First-principles data

- a free-standing (100) film of 6 cation layers cut from polar orthorhombic (Pca21) ZrO2, polar axis c, with 1 × (O replaced by 2 Cl) on each face per 26 Å² cell: r2SCAN+rVV10 (remark: the same calculation in HSE06 missed its lab check; the k-mesh can miss a band edge) IP (bulk VBM, average of both sides) 8.54 eV